| formula | space group | case | method | remark | result |
|---|---|---|---|---|---|
| orthorhombic Cd7S4Se3 | Imm2 | - | r2SCAN | - | hole mass (harmonic mean over directions) 0.319 m_e |
| triclinic Bi3SbO8 | P-1 | - | MACE-MPA-0 (machine-learned potential) | - | bulk modulus 93 GPa |
| elpasolite cesium silver bismuth bromide | - | at a pressure of 4 GPa | PBEsol | - | electron effective mass 0.27 electron masses |
| monoclinic Mg2SnPb3As4 | Pm | - | MACE-MPA-0 (machine-learned potential) | - | formation energy -0.19 eV per atom |
| tetragonal Ga2AlNAs2 | I-4m2 | at a pressure of 2.5 GPa | PET-OMat-S (machine-learned potential) | - | lowest optical phonon at the zone centre (negative if imaginary) 73.04 cm⁻¹ |
| Al2S2ClBr | Cm | +2.4% biaxial strain in the (010) plane, other dimensions held | HSE06+D3 | without LO-TO splitting | highest zone-center phonon 575 cm⁻¹ |
| cubic WFeCoSi | F-43m | lattice fixed to that of NbFeCoSi | HSE06 | - | magnetic moment 0.73 μB per atom |
| monoclinic Ti10CdIn | C2/m | under uniaxial strain of -3% in the [100] direction | PET-OMAD-S (machine-learned potential) | doubtful: it relaxed to a cell whose proportions differ from the given one's by over 8% | lowest optical phonon at the zone centre (negative if imaginary) 90.26 cm⁻¹ |